Simulation summary

Formula	Space group	Method	non-dissociative O$_2$ adsorption energy with the RPBE functional [eV]
Ba1 Pd2 Zn2(111)	Fddd	RPBE	-2.40